Computed values

## amorphous Si$_{40}$O$_{70}$ cell representing SiOₓ at x = 1.75, reaction Si-Si + HBr → Si-Br + H-Si of one molecule with one Si-Si bond, at the bond site of the lowest-energy saddle point identified
rev-vdW-DF2 on r²SCAN+rVV10 geometries results
remark: barely checked against measurements; the glass is a bond-switching model; probably about 0.2 eV too low, to judge by coupled cluster on molecules
E$_{a}$ (from the molecule's lowest state next to the bond): 1.18 eV

## the gas-phase insertion Si(CH3)4 + GeH2 → CH3GeH2Si(CH3)2CH3
ωB97X-D3(BJ) results
Si···C distance for the cleaved bond in the product: 3.57 angstrom
MBO of the broken Si–C bond in the product: 0.00
newly formed Si–Ge bond distance in the product: 2.37 angstrom
BO_Mayer(Si–Ge) of the new bond in the product: 0.94
newly formed Ge–C bond distance in the product: 1.96 angstrom
BO_Mayer(Ge–C) of the new bond in the product: 1.06

## bond cleavage in N$_{2}$O* to yield N$_{2}$* and O* on Ir(111) with an acetylacetonate adlayer of 3.1 ligands nm⁻², 1.61 nm² cell, acac: acetylacetonate
r²SCAN+rVV10//rev-vdW-DF2 results
remark: the same calculation in rev-vdW-DF2 missed its lab check on clean surfaces' barriers; an adsorbed state may be short-lived; the layer has a lower arrangement that the search missed; the search may have missed a lower arrangement of the layer
energy barrier for the surface reaction from the adsorbed initial state: 0.04 eV

## ordered ZnSe$_{0.25}$S$_{0.75}$ [P$\bar{4}$3m], Pt dopant on a Zn site, alloy with an ordered atomic arrangement
DD-RSH-CAM results
remark: a charge may not be stable; a further charge may be stable
highest stable charge q: 2 e

## ($\bar{1}$11) surface of hydroxylated monoclinic ZrO$_{2}$, 4.5 bridging OH groups per nm², following adsorption of 0.8 HCl per nm², removal of one surface atom as H2O(g), 1.33 nm^2 surface supercell
r²SCAN+rVV10 results
remark: not checked against measurements; a rebuilt layer, which a real surface needn't reach; an upper bound
energy cost of removal at the easiest site found, with any ligands abstracted from the surface: 1.32 eV

## wurtzite gallium mononitride, defect pair of a Fe dopant on a Ga site and an interstitial F atom, N↑ − N↓ equivalent to 3 μB at q = +1 and 4 μB at q = 0, higher-lying local minimum at q = 0
DD-r²SCAN results
remark: the same atoms are lower as another defect; may be a broken-symmetry spin state; the pair isn't bound at some charges; such values missed their lab check
energy of the effective phonon mode at charge +1, 1D configuration coordinate for the +1/0 transition: 29 meV
Franck–Condon relaxation energy in charge state 0 after a vertical transition from charge state +1: 0.77 eV
Huang–Rhys factor in charge state 0, starting from the geometry of charge state +1: 21
energy of the effective phonon mode at charge 0, 1D configuration coordinate for the +1/0 transition: 32 meV
FWHM at 0 K of the luminescence from electron capture by a centre of charge +1: 0.44 eV

## zero-bias MIM junction of FE Hf$_{0.5}$Zr$_{0.5}$O$_{2}$(001) (Pca2_1) with W(110) on both sides, 8 cation planes thick, ordered alloy, bcc W strained to fit the film, abrupt single-domain model, polarization counted from cubic fluorite, with Sc in place of all the outermost cations and 1/2 O removed for each outermost cation at its top interface, polarized away from the top interface, at the interface that the polarization points away from
r²SCAN+rVV10 results
remark: not checked against measurements; the film reconstructed here
areal density of O(film)–W(electrode) contacts: 12.6 per nm²
length of the shortest contact between oxygen in the film and tungsten in the electrode: 1.95 angstrom
average O–W contact length (O in the film, W in the electrode): 2.12 angstrom
areal density of Sc(film)–W(electrode) contacts: 24.0 per nm²
length of the shortest contact between scandium in the film and tungsten in the electrode: 3.04 angstrom
average Sc–W contact length (Sc in the film, W in the electrode): 3.44 angstrom

## α-cristobalite SiO$_{2}$(101) surface with a single-silanol density of 4.9 nm⁻², reaction O-Mn(iPr-amd)* + H2S → O-Mn(SH)* + HiPr-amd (co-reactant's ligand exchange; following O-H* + Mn(iPr-amd)2 → O-Mn(iPr-amd)* + HiPr-amd; the grafted Mn is bonded to one O and one OH of the surface; iPr-amd = N,N'-diisopropylacetamidinato), periodic surface cell, 1.63 nm²
rev-vdW-DF2//r²SCAN+rVV10 results
remark: not checked against measurements
adsorption energy before reaction (negative if bound): -0.43 eV
E$_{rxn}$ (separated products vs. separated reactants): 0.36 eV
E(separated products, best site found) − E(separated reactants): 0.15 eV
reaction energy from separated reactants to adsorbed products, before desorption: -1.36 eV
energy of desorption of the gaseous product: 1.72 eV

## amorphous La2Si2O7, one N2 molecule, at one cell's lowest site, centred 2.28 Å from the nearest atom of the undisturbed glass, closest contact N to O 2.63 Å, at rest
r²SCAN+rVV10 results
remark: a learned potential made the glass; bonds of the glass change
largest harmonic wavenumber of the guest species with the host immobilized: 2470 1/cm
ω$_{harm}$ of the guest (2nd highest mode, fixed host): 270 1/cm
3rd highest guest harmonic frequency in the frozen-host approximation: 210 1/cm
harmonic vibrational frequency of the guest's 4th highest mode with the glass atoms frozen: 170 1/cm
harmonic vibrational frequency of the guest's 5th highest mode with the glass atoms frozen: 160 1/cm
harmonic vibrational frequency of the guest's 6th highest mode with the glass atoms frozen: 110 1/cm

## reaction Al(CH$_{3}$)$_{3}$(g) + Si$_{2}$Cl$_{6}$(g) → Al(SiCl$_{3}$)(CH$_{3}$)$_{2}$(g) + SiCl$_{3}$CH$_{3}$(g)
PBE0-D3(BJ)//ωB97X-D3(BJ) results
remark: not checked against measurements
molar reaction enthalpy Δ$_{r}$H at T = 298 K: -37.3 kJ mol⁻¹

## amorphous InGaZnO$_{4}$ surface model (OH coverage = 6.9 nm⁻²), band of the symmetric C-H stretch of CH2 bonded to C and N (2 modes per cell) at the reacting site before the step O-H* + O-SiH2(NEt2)* → (O)2SiH2* + HNEt2 (earlier: SiH2(NEt2)2 binds at O-H and loses NEt2 as HNEt2), supercell cross-section 1.2 nm²
PBEsol results
remark: one small patch, and a learned potential made the glass
average length of the bonds undergoing the stretching vibration: 1.108 angstrom

## ordered Sc$_{0.125}$Al$_{0.875}$N [Cm], Pd dopant on an Al site, chemically ordered alloy, 2a site, 4 N neighbors, mean bond length 1.91 Å
DD-RSH-CAM results
remark: less sure for a partly filled d or f shell
(2+/1+) defect level above the top of the valence band: 0.86 eV
(2+/1+) defect level below the bottom of the conduction band: 5.15 eV
(1+/0) defect level above the top of the valence band: 1.52 eV
(1+/0) defect level below the bottom of the conduction band: 4.49 eV
(0/1-) defect level above the top of the valence band: 2.57 eV
(0/1-) defect level below the bottom of the conduction band: 3.43 eV

## Al/Ru-terminated RuAl(110) with adsorbed CH$_{3}$NC(CH$_{3}$)NCH$_{2}$
rev-vdW-DF2 results
d_C–C of the adsorbed species: 1.50 angstrom

## Al$_{7}$BN$_{8}$ [Cm], interstitial Mo atom, alloy with an ordered atomic arrangement
r²SCAN with HSE06 band edges results
remark: a lower state may be missing; a charge may not be stable; the carriers may be the host's own; a further charge may be stable
lowest value of q among the stable charge states: -3 e

## InAl3As4 [P-43m], Si on As's site, an ordered alloy
HSE06 results
remark: a further charge may be stable; not checked against measurements
highest stable charge q: 0.00 e
lowest value of q among the stable charge states: -1 e

## h-boron nitride, defect pair of an O dopant on a N site and an O dopant on a N site, C1-symmetric configuration, charge 0, at the experimental lattice
r2SCAN results
average O–B bond length (2 bonds) for the defect O atom farther from its nearest B: 1.382 angstrom
⟨d(O–B)⟩ (2 neighbors, defect O with the smaller minimum O–B distance): 1.385 angstrom
net integrated spin magnetization: 0 μB

## ordered Mg$_{0.5}$Zn$_{0.5}$O [Pmc2$_{1}$], C dopant on an O site, ordered alloy, 2a site coordinated by 2 Mg and 2 Zn at an average distance of 1.98 Å
DD-RSH-CAM results
minimum C–O interatomic distance in charge state +6: 1.27 angstrom
carbon displacement from the lattice site in the +6 charge state: 2.11 angstrom
minimum C–O interatomic distance in charge state +4: 1.26 angstrom
carbon displacement from the lattice site in the +4 charge state: 2.09 angstrom
minimum C–O interatomic distance in charge state +3: 1.27 angstrom
carbon displacement from the lattice site in the +3 charge state: 2.25 angstrom

## cubic ZnS (F-43m) with Al at 6.25% of the Zn positions and a dopant density of 1.6 × 10²¹ /cm³, neutral dopants in a periodic supercell, undoped r2SCAN lattice parameters, without SOC
HSE06 on r²SCAN geometries results
remark: not checked against measurements; the Fermi level is uncertain; the sampled k-points may miss some valleys
Fermi level relative to the conduction band minimum: 1.251 eV

## Al4Sb3As [P-43m], Bi on Al's site, an ordered alloy
HSE06 results
remark: spin-orbit coupling matters here, and is left out; a charge may not be stable
(2+/1+) defect level above the top of the valence band: 0.14 eV
(2+/1+) defect level below the bottom of the conduction band: 1.29 eV

## cubic yttrium sesquioxide [Ia$\bar{3}$], defect pair of a N dopant on an O site and a Si dopant on an Y site, C1-symmetric defect with net charge +3
RPBE at r²SCAN's lattice results
bond length r(N–O) in the defect centre: 1.409 angstrom
average distance between the defect Si atom and 3 neighboring O atoms: 1.662 angstrom

## tetragonal strontium titanium trioxide, vanadium dopant on a Ti site, charge -1, spin 1, about C1 symmetry, nucleus: O with 1 Ti at 1.88 Å, 1 V at 1.99 Å and 3 Sr at 2.66 to 2.76 Å, 1.99 Å from the atom with the most spin, mean of 2 alike
HSE06 results
remark: some of the distortion may be the host's own
¹⁷O hyperfine coupling (A$_{xx}$ + A$_{yy}$ + A$_{zz}$)/3: 3.52 MHz
anisotropic ¹⁷O hyperfine coupling constant b (A∥ = a + 2b): -1.00 MHz
electric quadrupole interaction constant eQV_zz/h of O-17: -1.14 MHz
asymmetry parameter of the electric-field-gradient (EFG) tensor: 0.47
local spin population from Voronoi analysis: 0.008 electrons
atomic s spin population ρ$_{s}$ (PAW sphere): -0.001 electrons

## anatase titanium(IV) oxide [I4$_{1}$/amd], Ca dopant on a Ti site
DD-RSH-CAM results
remark: a charge may not be stable
(0/1-) defect level above the top of the valence band: 1.85 eV
(0/1-) defect level below the bottom of the conduction band: 2.81 eV

## Pt (platinum) [Fm$\bar{3}$m], surface step with line direction [010] on the (100) plane, no reconstruction, monolayer-high
LDA on rescaled PBEsol geometries results
remark: the same calculation in r2SCAN+rVV10 missed its lab check; not converged with the slab's thickness or the k-mesh; sensitive to numerical error, as the lowest step costs so little
step energy per unit length normalized to that of the step along [011]: 3.92

## In-Ga-Zn oxide (amorphous, 1:4:1 metal atomic ratio), Ga atom (bonded to 4 O; 3.40 Å from the defect) at an O vacancy holding one H (charge -1; as H on metal; the missing O was bonded to 2 Ga and 1 Zn; nearest metals Ga at 1.5 Å, Ga at 1.5 Å, Zn at 2.1 Å, Zn at 3.5 Å and Zn at 3.6 Å)
r2SCAN results
remark: such values missed their lab check; a learned potential made the glass; metals trap two of the electrons, and in HSE06 such forms are almost never as stable as charge +1
⁷¹Ga NMR quadrupolar coupling parameter C_Q: -28.0 MHz
EFG tensor asymmetry: 0.41